DFT results

LiSn₃Se₄ in Pm-3m by anisotropic Eliashberg theory in PBEsol -> superconducting transition temperature from anisotropic Eliashberg theory 4.1 K
Sc₂Tc₃Ru in P6₃/mmc by anisotropic Eliashberg theory in PBEsol -> superconducting transition temperature from anisotropic Eliashberg theory 10.8 K